DFT results

SiO2 (No. 33) was studied in WC, where its ΘD (elastic) equals 488.5 K. Experimentally, SiO2 (α, P3121) has a Debye temperature of 572 K (calorimetric, from low-temperature specific heat).